Simulation summary

1. 5-layer stack of WSe2 in AbA CaC BcB AbA BaB stacking, stacking order: bottom → top, anions: uppercase: rev-vdW-DF2 (remark: not checked against measurements) absolute VBM position (referenced to the vacuum above) -5.008 eV, CB edge position vs. top vacuum level -3.997 eV